Simulation summary

Crystal & Symmetry & System & observed & Theory & Remark & Magnetic moment [μB/atom] \\
\hline
Co1 Cu3(010) surface & C2/m & 3.7 Å thick film & - & r2SCAN & - & 0.50 \\
rutile VO$_{2}$(100) surface & P4$_{2}$/mnm & 9.1 Å thick film & - & PBEsol+U & - & 0.33 \\
Fe2Rh4Pt3 & C2/m & - & - & r2SCAN & not the ground state & 1.11 \\
Co1 Ni2 Pd1 & P-6m2 & - & - & BEEF-vdW & - & 0.83 \\
rock-salt PuAs & - & - & saturation moment per atom 0.175 μB & BEEF-vdW & - & 2.50 \\
Co3CuAl3 & Cm & - & - & HSE06 & - & 0.75 \\
Cl6 Cs2 Na1 Ti1(110) surface & Fm-3m & 7.3 Å thick film & - & HSE06 & - & 0.10 \\
Ge1 Mn1 Sr1 & P4/nmm & - & - & PBEsol & - & 0.73 \\
Au5 V1 & P2/m & - & - & optPBE-vdW & - & 0.48 \\
B1 Co3(100) surface & Pnma & 12.7 Å thick film & - & r²SCAN+rVV10 & - & 1.12 \\
Fe1 O3 Pt1 & Cmmm & - & - & vdW-DF & - & 0.60 \\
O8 Sr1 V3(110) surface & C2/m & 9.3 Å thick film & - & PBEsol & - & 0.08 \\
Co2 O7 P2(010) surface & P2$_{1}$/c & 4.8 Å thick film & - & HISS & not the ground state & 0.55 \\
Al2 Co3 Ga2(10-11) surface & R-3m & 10.2 Å thick film & - & LDA & - & 0.00 \\
C1 Ge2 La2 Mn2(010) surface & C2/m & 6.1 Å thick film & - & HISS & - & 1.13 \\
Mo2CoNi4Cu & P4/mmm & - & - & PBEsol & - & 0.38 \\
Fe1 In2 S4(101) surface & I-42m & 9.9 Å thick film & - & PBEsol & - & 0.57 \\
Ag1 Ru2 Y4 & - & slab cut parallel to the (0001) plane, ca. 8 Å thick, in the ordered crystal's own setting, outermost Y sites occupied by Gd & - & r2SCAN & - & 2.05 \\
B1 CeSb(001) surface & - & 6.3 Å thick film & - & PBEsol+SOC & - & 0.43 \\
Pt1 S6 Sn1 V1 & Cm & - & - & PBEsol & - & 0.12 \\
Li1 Se4 Ti1 V1(010) surface & Cm & 8.7 Å thick film & - & LDA & - & 0.13 \\
Fe1 S4 V4 & I4/m & - & - & r2SCAN & - & 0.21 \\
Cu3 Ni2 Ru2(11-20) surface & R3m & 6.4 Å thick film & - & r2SCAN & - & 0.40 \\
Mn1 Si1 Sr1 & - & slab cut parallel to the (100) plane, ca. 10 Å thick, in the ordered crystal's own setting, outermost Sr sites occupied by Ba & - & HSE06 & - & 1.10 \\